Relaxed structures from a DFT study of these cases:
- an N dangling bond (backed by two Si and one Ga) with added H near the interface of Si3N4 on the polar faces of GaN
- an N dangling bond (backed by two Si and one Ga) near the interface of Si3N4 on the polar faces of GaN

They can include metastable forms and reference structures, such as a clean host or a free molecule. Learned potentials proposed many of the starting structures, and made any amorphous part.

A periodic cell (Ga75H21N146Si50, charge +1, net moment 1 μB), relaxed in r2SCAN:
292
Lattice="11.4786 0 0 -0.4415 11.4701 0 -0.2932 -0.2245 23.9293" pbc="T T T"
H 7.239 10.301 0.022
N 10.16 1.231 0.444
N 0.032 6.63 0.545
N 9.182 4.404 0.687
N 6.99 1.966 0.793
N 3.838 2.715 0.84
N 0.759 3.568 0.838
N 6.13 4.981 0.765
N 2.168 8.858 0.825
N 10.537 9.636 0.778
N 4.301 11.092 0.782
N 1.684 0.44 0.882
N 3.053 5.776 0.898
N 8.301 7.355 0.925
N 5.263 8.08 0.89
N 7.415 10.404 1.01
Ga 8.733 2.5 1.254
Ga 10.129 7.84 1.347
Ga 9.229 10.972 1.317
Ga 6.531 0.275 1.45
Ga 0.384 1.692 1.369
Ga 5.694 3.172 1.412
Ga 10.946 4.877 1.423
Ga 4.765 6.266 1.417
Ga 1.77 7.039 1.372
Ga 0.835 10.17 1.385
Ga 3.389 0.906 1.464
Ga 2.576 4.07 1.473
Ga 7.846 5.561 1.462
Ga 3.918 9.339 1.493
Ga 6.998 8.615 1.559
N 0.354 1.741 3.339
N 8.794 2.504 3.269
N 10.966 4.832 3.341
N 1.692 7.089 3.35
N 10.105 7.846 3.308
N 9.219 10.937 3.295
N 6.532 0.197 3.401
N 3.472 0.948 3.407
N 5.652 3.259 3.37
N 2.568 4.003 3.409
N 7.873 5.549 3.38
N 4.811 6.315 3.382
N 3.908 9.363 3.41
N 0.814 10.124 3.354
N 7 8.611 3.462
Ga 1.68 0.45 3.992
Ga 10.087 1.235 3.994
Ga 7.011 1.995 3.963
Ga 3.902 2.734 4.033
Ga 0.799 3.51 4.003
Ga 9.208 4.266 3.984
Ga 6.101 5.028 4.022
Ga 3.023 5.807 3.989
Ga -0.056 6.601 4.018
Ga 8.35 7.334 4.017
Ga 2.122 8.863 4.022
Ga 10.527 9.646 3.975
Ga 7.455 10.426 4.007
Ga 5.228 8.084 4.059
Ga 4.345 11.155 4.058
N 7.006 1.985 5.932
N 9.213 4.272 5.934
N 3.02 5.803 5.95
N 10.528 9.645 5.933
N 1.686 0.455 5.961
N 10.092 1.222 5.955
N 3.9 2.741 5.981
N 0.808 3.508 5.955
N 6.112 5.031 5.963
N -0.067 6.581 5.963
N 8.342 7.342 5.957
N 5.225 8.092 5.991
N 2.128 8.873 5.969
N 7.453 10.412 5.958
N 4.341 11.157 6
Ga 6.559 0.206 6.599
Ga 3.444 0.962 6.623
Ga 0.378 1.728 6.625
Ga 8.762 2.49 6.587
Ga 5.673 3.242 6.594
Ga 2.575 4.021 6.603
Ga 10.977 4.787 6.592
Ga 7.883 5.551 6.564
Ga 4.782 6.297 6.603
Ga 1.71 7.083 6.596
Ga 10.101 7.876 6.6
Ga 7.003 8.622 6.576
Ga 3.893 9.368 6.613
Ga 0.807 10.148 6.621
Ga 9.215 10.909 6.609
N 8.758 2.493 8.539
N 5.666 3.233 8.547
N 10.991 4.787 8.544
N 7.878 5.562 8.502
N 1.717 7.084 8.538
N 10.108 7.901 8.55
N 6.995 8.623 8.52
N 6.547 0.19 8.561
N 3.444 0.963 8.579
N 0.388 1.724 8.598
N 2.576 4.015 8.563
N 4.786 6.285 8.55
N 3.891 9.353 8.552
N 0.816 10.145 8.592
N 9.214 10.906 8.569
Ga 9.204 4.297 9.127
Ga -0.056 6.598 9.138
Ga 8.334 7.351 9.12
Ga 5.234 8.079 9.14
Ga 10.085 1.224 9.195
Ga 6.994 1.974 9.186
Ga 3.897 2.745 9.215
Ga 0.83 3.51 9.24
Ga 6.128 5.014 9.156
Ga 3.012 5.796 9.2
Ga 2.133 8.856 9.221
Ga 7.444 10.393 9.185
Ga 4.318 11.137 9.175
Ga 1.705 0.439 9.283
Ga 10.545 9.676 9.281
N 8.344 7.372 11.036
N 10.065 1.239 11.137
N 9.197 4.335 11.053
N 6.141 4.98 11.112
N -0.06 6.63 11.059
N 5.245 8.041 11.079
N 4.278 11.087 11.113
N 6.994 1.954 11.157
N 3.897 2.749 11.178
N 0.828 3.523 11.244
N 3.005 5.794 11.155
N 2.145 8.826 11.181
N 7.431 10.388 11.154
N 1.717 0.423 11.269
N 10.554 9.737 11.316
Ga 6.479 0.147 11.709
Ga 8.775 2.559 11.697
Ga 10.957 4.864 11.651
Ga 7.873 5.619 11.714
Ga 4.8 6.247 11.702
Ga 10.09 7.893 11.73
Ga 6.999 8.583 11.7
Ga 3.931 9.277 11.747
Ga 5.672 3.212 11.766
Ga 1.672 7.047 11.813
Ga 3.49 0.952 11.864
Ga 0.349 1.705 11.856
Ga 2.605 4.04 11.905
Ga 9.129 10.994 11.863
Ga 0.925 10.097 12.004
H 3.764 1.113 13.446
H 0.211 1.528 13.396
N 6.113 -0.02 13.544
N 8.941 2.944 13.552
N 10.785 5.195 13.585
N 8.074 5.771 13.635
N 5.005 6.095 13.607
N 9.997 7.812 13.63
N 6.982 8.277 13.593
N 1.41 7.1 13.745
N 4.057 8.67 13.745
N 2.973 4.254 13.819
N 9.035 -0.018 13.931
N 5.587 3.123 13.878
H -0.026 4.527 14
N 1.559 9.791 13.96
H 6.566 3.365 14.082
Si 9.143 4.566 14.083
H 4.26 9.609 14.124
Si 8.4 7.414 14.151
Si 5.495 7.61 14.198
Si -0.223 6.826 14.267
Si 4.596 4.637 14.374
H 0.452 2.665 14.452
Si 2.386 8.322 14.485
H 9.335 10.954 14.477
Si 5.621 1.311 14.568
Si 6.971 11.154 14.614
Si 8.843 1.701 14.707
N 0.546 3.405 15.155
N 7.265 1.356 15.279
Si 2.154 3.925 15.296
Si 0.893 10.584 15.252
N 1.525 0.795 15.497
N 10.671 10.637 15.68
N 9.197 4.323 15.752
N 4.659 0.467 15.895
N 10.101 1.831 15.907
N 3.343 2.758 15.863
N 5.694 7.638 15.908
N 8.47 7.852 15.858
N 6.59 10.162 15.927
N -0.387 6.783 16.017
N 4.727 4.825 16.099
Si 10.606 3.456 16.179
N 2.807 8.031 16.174
Si -0.102 0.797 16.28
Si 3.024 1.167 16.263
H 9.035 5.114 16.362
N 1.957 5.265 16.408
Si 7.04 8.577 16.446
Si 9.805 7.579 16.902
Si 4.379 7.925 16.904
N 1.29 10.021 16.895
Si 5.277 10.862 16.917
Si 4.555 3.34 16.993
H 6.432 2.052 17.067
Si 3.456 5.395 17.212
Si 0.495 5.753 17.162
Si -0.362 10.19 17.301
N 4.247 9.578 17.524
N 11.077 4.205 17.617
Si 2.511 9.162 17.605
N 5.7 2.348 17.721
H 6.815 6.035 17.841
N 2.599 1.349 17.915
N 10.304 8.909 17.943
N -0.136 0.311 18.005
N 9.401 6.428 18.094
N 4.073 6.695 18.108
N 6.857 0.113 18.173
N 3.498 3.991 18.194
N 7.086 8.758 18.157
H 2.01 0.622 18.297
N 0.606 6.743 18.595
H 8.744 2.133 18.658
Si 7.93 5.983 18.799
Si 2.673 2.718 18.94
Si 7.375 10.352 18.883
N 9.648 2.198 19.12
Si 10.065 3.879 19.057
Si 5.918 1.262 19.159
N 8.36 4.418 19.341
N 2.113 8.843 19.338
Si 10.365 0.677 19.42
Si 10.568 6.506 19.38
N 8.982 10.665 19.503
Si 10.113 9.289 19.648
Si 6.507 8.118 19.726
Si 4.284 6.274 19.834
Si 1.609 7.262 19.946
N 4.982 -0.075 19.955
N 1.304 3.019 19.97
N 3.821 2.29 20.116
N 10.935 4.969 20.081
N 5.429 4.893 20.165
N 2.57 5.852 20.272
N 7.501 6.852 20.253
N 9.902 7.765 20.325
N 4.898 7.918 20.28
N 6.644 9.748 20.322
N 6.404 2.465 20.372
Si 7.121 4.028 20.441
N 2.145 0.315 20.501
Si 1.131 4.647 20.617
N -0.024 9.882 20.6
Si 1.721 10.058 20.582
Si 3.778 0.73 20.797
Si 4.899 3.36 20.758
Si 4.785 9.729 20.809
N 10.989 0.928 21.137
Si 1.129 1.587 21.056
H -0.385 10.694 21.117
Si 8.696 7.366 21.477
H 0.17 8.226 21.526
N 0.71 7.361 21.566
N 3.138 9.874 21.679
Si 7.264 10.09 21.922
N 8.364 0.281 22.149
N 7.364 4.297 22.178
N 0.783 4.823 22.328
N 8.208 8.741 22.326
N 4.513 3.634 22.415
N 9.55 6.019 22.365
N 5.532 10.141 22.409
H 7.563 0.82 22.503
N 4.077 0.934 22.474
Si 9.802 1.254 22.5
N 1.671 2.285 22.546
N 10.122 3.03 22.521
H 5.492 6.115 22.563
Si -0.16 6.232 22.652
Si 8.969 4.392 22.841
Si 5.788 4.719 22.945
Si 3.43 2.4 23.048
Si 0.377 3.345 23.045
Si 4.054 10.823 22.961
H 1.933 8.628 23.732
H 10.166 9.392 23.686
H 7.952 7.286 23.844
H 5.011 7.911 23.8

A periodic cell (Ga75H21N146Si50, charge +2), relaxed in r2SCAN:
292
Lattice="11.4786 0 0 -0.4415 11.4701 0 -0.2932 -0.2245 23.9293" pbc="T T T"
H 7.24 10.299 0.022
N 10.16 1.23 0.443
N 0.031 6.63 0.543
N 9.182 4.402 0.686
N 6.99 1.965 0.796
N 3.838 2.715 0.839
N 0.758 3.567 0.839
N 6.128 4.98 0.762
N 2.167 8.859 0.825
N 10.537 9.636 0.777
N 4.299 11.092 0.782
N 1.683 0.443 0.891
N 3.051 5.776 0.908
N 8.3 7.354 0.925
N 5.263 8.08 0.888
N 7.415 10.403 1.01
Ga 8.735 2.499 1.259
Ga 9.228 10.97 1.321
Ga 0.378 1.694 1.375
Ga 5.694 3.174 1.416
Ga 10.944 4.876 1.426
Ga 4.77 6.268 1.418
Ga 1.764 7.044 1.377
Ga 10.126 7.842 1.351
Ga 0.833 10.168 1.387
Ga 6.532 0.271 1.455
Ga 3.393 0.906 1.469
Ga 2.573 4.064 1.476
Ga 7.846 5.561 1.464
Ga 3.918 9.338 1.496
Ga 6.998 8.615 1.562
N 0.354 1.742 3.34
N 8.794 2.504 3.268
N 10.965 4.832 3.341
N 1.692 7.089 3.35
N 10.105 7.847 3.308
N 9.219 10.938 3.296
N 6.532 0.198 3.401
N 3.471 0.949 3.409
N 5.653 3.259 3.369
N 2.568 4.005 3.409
N 7.872 5.549 3.38
N 4.809 6.316 3.379
N 3.908 9.365 3.41
N 0.815 10.127 3.353
N 7 8.612 3.462
Ga 1.679 0.451 3.999
Ga 10.085 1.235 3.997
Ga 7.012 1.995 3.968
Ga 3.903 2.736 4.035
Ga 0.798 3.512 4.006
Ga 9.207 4.267 3.987
Ga 6.102 5.029 4.024
Ga 3.023 5.809 3.995
Ga -0.057 6.602 4.02
Ga 8.35 7.335 4.019
Ga 2.123 8.865 4.024
Ga 10.527 9.647 3.977
Ga 7.455 10.426 4.01
Ga 5.229 8.085 4.06
Ga 4.346 11.156 4.061
N 7.007 1.988 5.933
N 9.214 4.274 5.934
N 10.53 9.648 5.933
N 1.687 0.457 5.963
N 10.093 1.224 5.956
N 3.9 2.743 5.981
N 0.81 3.509 5.956
N 6.112 5.033 5.962
N 3.021 5.805 5.951
N -0.066 6.582 5.963
N 8.343 7.344 5.957
N 5.225 8.094 5.99
N 2.128 8.876 5.968
N 7.454 10.414 5.958
N 4.342 11.16 6
Ga 6.561 0.208 6.601
Ga 3.445 0.964 6.625
Ga 0.378 1.73 6.628
Ga 8.763 2.492 6.589
Ga 5.674 3.244 6.595
Ga 2.576 4.024 6.605
Ga 10.978 4.789 6.593
Ga 7.885 5.553 6.564
Ga 4.784 6.3 6.604
Ga 1.71 7.086 6.597
Ga 10.102 7.878 6.601
Ga 7.004 8.624 6.576
Ga 3.894 9.37 6.613
Ga 0.807 10.15 6.624
Ga 9.216 10.911 6.609
N 8.761 2.496 8.54
N 5.667 3.236 8.547
N 10.993 4.789 8.545
N 7.881 5.564 8.502
N 1.719 7.087 8.539
N 6.997 8.625 8.519
N 6.548 0.193 8.561
N 3.446 0.967 8.581
N 0.391 1.727 8.601
N 2.578 4.018 8.564
N 4.788 6.288 8.55
N 10.11 7.904 8.55
N 3.893 9.356 8.552
N 0.819 10.15 8.595
N 9.217 10.909 8.569
Ga 9.205 4.299 9.127
Ga -0.054 6.6 9.137
Ga 8.335 7.354 9.118
Ga 5.237 8.083 9.138
Ga 10.088 1.227 9.196
Ga 6.996 1.976 9.186
Ga 3.899 2.75 9.215
Ga 0.832 3.513 9.241
Ga 6.13 5.017 9.154
Ga 3.014 5.8 9.198
Ga 2.135 8.859 9.22
Ga 7.446 10.395 9.181
Ga 4.32 11.14 9.172
Ga 1.708 0.444 9.286
Ga 10.546 9.678 9.279
N 8.347 7.376 11.037
N 10.069 1.243 11.138
N 9.199 4.338 11.053
N 6.145 4.984 11.11
N -0.058 6.634 11.06
N 5.248 8.044 11.079
N 4.28 11.091 11.111
N 6.996 1.956 11.158
N 3.9 2.756 11.181
N 0.831 3.527 11.246
N 3.009 5.799 11.154
N 2.147 8.829 11.181
N 7.435 10.39 11.151
N 1.724 0.43 11.278
N 10.557 9.74 11.317
Ga 10.96 4.866 11.648
Ga 6.483 0.147 11.703
Ga 8.777 2.561 11.696
Ga 7.876 5.622 11.707
Ga 4.804 6.25 11.697
Ga 10.093 7.897 11.725
Ga 7.002 8.587 11.698
Ga 3.934 9.28 11.741
Ga 5.677 3.217 11.763
Ga 1.675 7.049 11.808
Ga 3.501 0.959 11.858
Ga 0.351 1.712 11.858
Ga 2.606 4.047 11.907
Ga 9.131 10.998 11.858
Ga 0.926 10.102 11.997
H 0.209 1.535 13.399
N 6.109 -0.035 13.537
H 3.831 1.134 13.452
N 8.937 2.947 13.553
N 10.787 5.196 13.586
N 8.076 5.776 13.633
N 5.015 6.093 13.606
N 9.997 7.81 13.629
N 6.982 8.282 13.595
N 1.41 7.104 13.744
N 4.058 8.669 13.745
N 2.971 4.268 13.82
N 9.029 -0.015 13.931
N 5.586 3.126 13.873
H -0.024 4.527 13.997
N 1.558 9.791 13.961
H 6.564 3.362 14.086
Si 9.144 4.566 14.082
H 4.263 9.61 14.119
Si 8.398 7.42 14.151
Si 5.497 7.612 14.196
Si -0.221 6.824 14.266
Si 4.596 4.635 14.368
Si 5.594 1.304 14.54
H 0.448 2.666 14.453
Si 2.388 8.325 14.477
H 9.329 10.956 14.475
Si 6.966 11.154 14.609
Si 8.831 1.701 14.704
N 0.545 3.403 15.159
N 7.247 1.354 15.265
Si 2.155 3.923 15.29
Si 0.886 10.58 15.251
N 1.518 0.791 15.497
N 10.664 10.633 15.68
N 9.198 4.329 15.753
N 4.651 0.46 15.892
N 10.091 1.831 15.909
N 3.338 2.752 15.863
N 5.696 7.636 15.909
N 8.471 7.852 15.86
N 6.586 10.162 15.926
N -0.384 6.784 16.02
N 4.727 4.82 16.098
Si 10.602 3.454 16.179
N 2.81 8.029 16.174
Si -0.112 0.795 16.276
Si 3.016 1.162 16.262
H 9.036 5.121 16.36
N 1.959 5.263 16.413
Si 7.04 8.577 16.444
Si 9.806 7.578 16.901
Si 4.382 7.917 16.906
N 1.285 10.016 16.895
Si 5.276 10.865 16.909
Si 4.55 3.334 16.985
H 6.425 2.042 17.062
Si 3.46 5.391 17.212
Si 0.493 5.75 17.161
Si -0.367 10.19 17.301
N 4.24 9.576 17.516
N 11.074 4.203 17.619
Si 2.504 9.159 17.607
N 5.687 2.329 17.713
H 6.815 6.032 17.841
N 2.589 1.344 17.915
N 10.303 8.906 17.947
N -0.14 0.31 18.005
N 9.404 6.43 18.099
N 4.073 6.692 18.109
N 6.85 0.107 18.173
N 3.5 3.987 18.196
N 7.083 8.757 18.157
H 1.98 0.627 18.287
N 0.607 6.739 18.598
H 8.746 2.13 18.654
Si 7.932 5.979 18.798
Si 2.673 2.712 18.938
Si 7.372 10.35 18.883
N 9.646 2.196 19.124
Si 10.065 3.874 19.058
Si 5.908 1.254 19.158
N 8.364 4.418 19.344
N 2.112 8.839 19.338
Si 10.364 0.676 19.421
Si 10.571 6.505 19.384
N 8.979 10.665 19.504
Si 10.108 9.293 19.645
Si 6.508 8.12 19.724
Si 4.286 6.271 19.834
Si 1.612 7.258 19.946
N 4.98 -0.086 19.956
N 1.311 3.016 19.976
N 3.831 2.279 20.103
N 10.945 4.967 20.081
N 5.433 4.891 20.16
N 2.573 5.85 20.276
N 7.508 6.855 20.252
N 9.897 7.766 20.328
N 4.901 7.914 20.279
N 6.645 9.746 20.323
N 6.404 2.464 20.36
Si 7.126 4.024 20.442
N 2.143 0.31 20.5
Si 1.142 4.644 20.621
N -0.027 9.876 20.602
Si 1.72 10.054 20.584
Si 3.777 0.724 20.796
Si 4.898 3.358 20.753
Si 4.785 9.723 20.813
N 10.988 0.923 21.138
Si 1.127 1.581 21.058
H -0.39 10.685 21.126
Si 8.694 7.363 21.488
H 0.171 8.229 21.528
N 0.697 7.355 21.556
N 3.135 9.867 21.68
Si 7.262 10.09 21.924
N 8.361 0.281 22.15
N 7.363 4.291 22.176
N 0.784 4.82 22.33
N 8.206 8.74 22.329
N 4.512 3.63 22.409
N 9.55 6.013 22.362
N 5.53 10.138 22.409
H 7.562 0.817 22.513
N 4.077 0.931 22.471
Si 9.801 1.251 22.505
N 1.67 2.279 22.549
N 10.122 3.027 22.518
H 5.49 6.111 22.556
Si -0.163 6.228 22.658
Si 8.968 4.386 22.844
Si 5.787 4.716 22.944
Si 3.431 2.396 23.049
Si 0.374 3.341 23.047
Si 4.053 10.82 22.965
H 1.934 8.629 23.732
H 10.166 9.393 23.686
H 7.948 7.284 23.845
H 5.012 7.913 23.798

A periodic cell (Ga75H21N146Si50), relaxed in r2SCAN:
292
Lattice="11.4786 0 0 -0.4415 11.4701 0 -0.2932 -0.2245 23.9293" pbc="T T T"
H 7.236 10.3 0.024
N 10.161 1.234 0.445
N 0.034 6.63 0.547
N 9.184 4.406 0.69
N 1.686 0.433 0.839
N 6.993 1.967 0.797
N 3.839 2.716 0.843
N 0.763 3.568 0.839
N 6.133 4.982 0.77
N 2.168 8.857 0.83
N 10.538 9.636 0.782
N 4.303 11.092 0.785
N 3.058 5.777 0.864
N 8.304 7.355 0.928
N 5.265 8.079 0.894
N 7.416 10.404 1.012
Ga 8.738 2.5 1.253
Ga 10.134 7.84 1.348
Ga 9.231 10.973 1.314
Ga 6.529 0.275 1.45
Ga 0.404 1.68 1.359
Ga 5.693 3.172 1.411
Ga 10.951 4.876 1.422
Ga 4.752 6.262 1.417
Ga 1.785 7.03 1.367
Ga 0.841 10.183 1.384
Ga 3.372 0.902 1.456
Ga 2.584 4.087 1.467
Ga 7.846 5.561 1.464
Ga 3.917 9.338 1.492
Ga 6.998 8.615 1.56
N 0.354 1.741 3.336
N 8.794 2.504 3.27
N 10.966 4.832 3.341
N 10.104 7.845 3.31
N 9.218 10.937 3.294
N 6.532 0.196 3.402
N 3.472 0.947 3.405
N 5.653 3.259 3.37
N 2.569 4.002 3.408
N 7.873 5.548 3.383
N 4.814 6.316 3.386
N 1.692 7.088 3.351
N 3.909 9.362 3.41
N 0.813 10.121 3.358
N 7.001 8.611 3.463
Ga 1.68 0.449 3.986
Ga 10.089 1.235 3.989
Ga 7.011 1.995 3.961
Ga 3.9 2.733 4.029
Ga 0.802 3.509 3.997
Ga 9.209 4.266 3.983
Ga 6.1 5.028 4.022
Ga 3.023 5.806 3.985
Ga -0.053 6.601 4.016
Ga 8.35 7.334 4.018
Ga 2.121 8.86 4.019
Ga 10.528 9.645 3.972
Ga 7.455 10.426 4.006
Ga 5.228 8.082 4.059
Ga 4.342 11.156 4.055
N 7.004 1.985 5.932
N 9.212 4.272 5.934
N 3.02 5.802 5.949
N 10.523 9.643 5.931
N 1.684 0.453 5.957
N 10.088 1.22 5.951
N 3.899 2.74 5.978
N 0.806 3.509 5.951
N 6.112 5.028 5.964
N -0.068 6.58 5.962
N 8.34 7.34 5.958
N 5.225 8.092 5.992
N 2.129 8.871 5.966
N 7.451 10.411 5.957
N 4.341 11.155 5.997
Ga 6.557 0.205 6.598
Ga 3.443 0.961 6.619
Ga 0.374 1.73 6.616
Ga 8.76 2.49 6.585
Ga 5.669 3.24 6.595
Ga 2.574 4.02 6.6
Ga 10.977 4.786 6.591
Ga 7.88 5.549 6.566
Ga 4.782 6.296 6.602
Ga 1.71 7.082 6.593
Ga 10.1 7.874 6.6
Ga 7.002 8.622 6.578
Ga 3.892 9.367 6.611
Ga 0.804 10.144 6.611
Ga 9.213 10.908 6.608
N 8.756 2.494 8.537
N 5.661 3.23 8.547
N 10.988 4.787 8.542
N 7.874 5.56 8.503
N 1.715 7.083 8.535
N 10.104 7.897 8.549
N 6.994 8.624 8.522
N 6.545 0.19 8.558
N 3.441 0.959 8.572
N 0.381 1.728 8.584
N 2.573 4.015 8.559
N 4.787 6.282 8.55
N 3.889 9.351 8.55
N 0.809 10.135 8.576
N 9.211 10.905 8.568
Ga 9.202 4.297 9.129
Ga -0.057 6.596 9.139
Ga 8.33 7.348 9.122
Ga 5.232 8.078 9.142
Ga 10.083 1.224 9.192
Ga 6.992 1.973 9.187
Ga 3.889 2.742 9.22
Ga 0.829 3.51 9.24
Ga 6.124 5.008 9.163
Ga 3.01 5.796 9.199
Ga 2.13 8.855 9.219
Ga 7.44 10.395 9.19
Ga 4.317 11.136 9.175
Ga 1.692 0.432 9.256
Ga 10.541 9.673 9.279
N 8.34 7.369 11.037
N 10.062 1.238 11.131
N 9.195 4.338 11.052
N 6.138 4.97 11.12
N 3.005 5.801 11.146
N -0.061 6.63 11.059
N 5.246 8.039 11.079
N 4.28 11.087 11.112
N 1.683 0.407 11.214
N 7.002 1.952 11.154
N 3.887 2.744 11.174
N 0.824 3.524 11.239
N 2.143 8.828 11.177
N 7.426 10.393 11.159
N 10.547 9.731 11.31
Ga 6.473 0.154 11.727
Ga 8.779 2.561 11.7
Ga 10.956 4.864 11.658
Ga 7.868 5.616 11.723
Ga 4.798 6.245 11.706
Ga 10.088 7.89 11.732
Ga 6.999 8.585 11.702
Ga 3.929 9.277 11.746
Ga 3.444 0.93 11.835
Ga 0.351 1.7 11.842
Ga 5.679 3.194 11.772
Ga 1.672 7.048 11.819
Ga 2.597 4.056 11.921
Ga 9.129 10.995 11.862
Ga 0.919 10.098 11.999
H 3.478 0.977 13.401
H 0.241 1.506 13.383
N 8.988 2.942 13.545
N 6.135 0.023 13.57
H 4.308 2.676 13.639
N 10.788 5.204 13.588
N 8.083 5.779 13.636
N 5.032 6.105 13.605
N 10.001 7.824 13.632
N 6.992 8.292 13.596
N 1.404 7.123 13.742
N 4.062 8.68 13.743
N 5.284 2.955 13.828
N 2.939 4.319 13.811
N 9.057 -0.015 13.93
H -0.02 4.538 14.004
N 1.562 9.807 13.959
Si 9.141 4.566 14.085
H 4.261 9.62 14.124
Si 8.406 7.419 14.152
Si 5.506 7.62 14.198
Si -0.218 6.836 14.267
Si 4.557 4.683 14.385
H 0.455 2.667 14.455
Si 2.383 8.334 14.483
H 9.359 10.96 14.479
Si 5.723 1.346 14.638
Si 7 11.156 14.622
Si 8.881 1.713 14.706
N 0.553 3.41 15.152
N 7.326 1.37 15.317
Si 2.168 3.923 15.279
Si 0.903 10.595 15.255
N 1.539 0.801 15.515
N 10.68 10.648 15.685
N 9.206 4.322 15.752
N 4.695 0.488 15.913
N 10.124 1.835 15.917
N 3.347 2.757 15.871
N 5.7 7.651 15.909
N 8.474 7.856 15.861
N 6.609 10.172 15.938
N -0.383 6.79 16.019
N 4.721 4.84 16.105
Si 10.62 3.464 16.178
N 2.812 8.04 16.171
Si -0.08 0.806 16.294
Si 3.039 1.184 16.281
H 9.033 5.108 16.364
N 1.957 5.265 16.411
Si 7.048 8.584 16.451
Si 9.81 7.583 16.903
Si 4.382 7.93 16.903
N 1.295 10.021 16.899
Si 5.285 10.869 16.924
Si 4.539 3.346 16.993
H 6.45 2.093 17.094
Si 3.449 5.399 17.22
Si 0.502 5.758 17.161
Si -0.356 10.195 17.304
N 4.255 9.582 17.528
N 11.079 4.212 17.619
Si 2.518 9.166 17.607
N 5.705 2.376 17.735
H 6.816 6.043 17.844
N 2.617 1.344 17.934
N 10.306 8.915 17.945
N -0.13 0.312 18.014
N 9.402 6.434 18.096
N 4.072 6.704 18.11
N 6.861 0.123 18.182
N 3.5 4.006 18.212
N 7.092 8.765 18.162
H 2.091 0.593 18.354
H 8.756 2.133 18.646
N 0.608 6.75 18.597
Si 7.931 5.988 18.802
Si 2.678 2.727 18.942
Si 7.379 10.36 18.889
N 9.651 2.202 19.123
Si 10.067 3.884 19.056
Si 5.919 1.275 19.162
N 8.36 4.422 19.343
N 2.116 8.849 19.342
Si 10.371 0.682 19.424
Si 10.57 6.51 19.381
N 8.986 10.67 19.509
Si 10.116 9.294 19.65
Si 6.509 8.124 19.729
Si 4.284 6.277 19.835
Si 1.61 7.268 19.95
N 4.983 -0.067 19.959
N 1.302 3.024 19.968
N 3.819 2.299 20.129
N 10.933 4.975 20.082
N 5.434 4.901 20.175
N 2.571 5.86 20.278
N 7.504 6.858 20.255
N 9.904 7.77 20.326
N 4.901 7.923 20.283
N 6.646 9.754 20.325
N 6.406 2.471 20.381
Si 7.121 4.036 20.445
N 2.148 0.318 20.514
Si 1.13 4.651 20.618
N -0.021 9.886 20.604
Si 1.724 10.063 20.59
Si 3.781 0.739 20.804
Si 4.901 3.367 20.764
Si 4.787 9.735 20.812
N 10.994 0.935 21.141
Si 1.134 1.596 21.059
H -0.382 10.7 21.12
Si 8.699 7.371 21.478
H 0.169 8.232 21.53
N 0.71 7.368 21.57
N 3.143 9.876 21.684
Si 7.266 10.095 21.924
N 8.367 0.286 22.15
N 7.367 4.302 22.182
N 0.779 4.829 22.327
N 8.21 8.746 22.328
N 4.519 3.638 22.421
N 9.551 6.026 22.369
N 5.535 10.147 22.412
H 7.566 0.825 22.503
N 4.082 0.939 22.48
Si 9.807 1.259 22.504
N 1.679 2.3 22.542
N 10.124 3.034 22.524
H 5.499 6.122 22.571
Si -0.158 6.237 22.655
Si 8.972 4.396 22.843
Si 5.79 4.724 22.95
Si 0.384 3.352 23.047
Si 4.055 10.827 22.966
Si 3.431 2.406 23.052
H 1.932 8.629 23.738
H 10.172 9.394 23.69
H 7.955 7.283 23.847
H 5.01 7.908 23.804
